DFT results

LDA predicts that cubic V4GeTe8 in F-43m has a D(E) averaged from about 0.4 eV below to about 0.4 eV above EF of 0.660 states/eV per atom, a spin polarisation near the Fermi level of -8.85 % and a largest atomic spin magnetic moment of 1.000 μB.
r²SCAN predicts that tetragonal strontium orthogermanate (Sr2GeO4) in I4/mmm ((001) biaxial strain, ε = +1%) (remark: without LO-TO splitting) has a top zone-centre optical mode of 587 cm^-1.
LDA gives HfPdAgGa in F-43m an atomic volume of 16.0 Å^3/atom.
LDA gives zinc blende aluminium phosphide (under uniaxial strain of +2.4% in the [111] direction) a softest optical mode frequency at q = 0 (negative if unstable) of 427.5 cm^-1, an average ε∞ of 8.371, a directionally averaged long-wavelength refractive index of 2.893 and a birefringence (ne − no) of 0.034. Measurements on unstrained AlP (F-43m) find an electronic permittivity of 7.54. Measurements on unstrained AlP (zincblende, F-43m) find a refractive index of 3 (298 K).
HSE06 predicts that monoclinic PdPtGe2S4Se2 in Cm (remark: doubtful: it includes the strain energy of another functional's geometry) has a PtGeS2Se–PdGeS2Se mixing energy (C2/m endmembers as reference) of -0.689 meV/atom.
r2SCAN+rVV10 gives orthorhombic CoPdSi2 in Pmc2_1 an atomic volume of 12.9 Å^3/atom.
PBEsol gives monoclinic SiSn in Cm an atomic volume of 26.6 Å^3/atom.
PBEsol predicts that cubic ZrIr7 in Fm-3m has a D(E) averaged from about 0.2 eV below to about 0.2 eV above EF of 0.728 states/eV per atom, a modulus of rigidity (Hill average) of 201.2 GPa, an isotropic Young's modulus in the Voigt–Reuss–Hill (VRH) scheme of 504.0 GPa, a C11 of 543.8 GPa, a C12 of 237.6 GPa and a C44 of 241.5 GPa.